compound; symmetry; case; theory; work function Φ [eV]
intermetallic Mg4Cu5Zn(110); P4/mmm; 6.5-Å-thick slab; DFT (PBEsol); 4.11